TaGaSn (P4/nmm) was studied in DFT-r2SCAN, where its formation energy equals 0.1 eV/atom.

hexagonal SnPd2Sr (P63/mmc, no. 194) was studied in DFT-r2SCAN, where its formation energy equals -0.7 eV/atom.

Within SCAN, chalcopyrite CdSiAs2 (I-42d) is found to have a formation energy of -0.2 eV/atom. Experiment gives it a formation enthalpy of -74.5 kJ/mol, or -0.193 eV/atom.

orthorhombic Ni5Ge (Cmme, no. 67) was studied in DFT-r2SCAN, where its formation energy equals -0.1 eV/atom.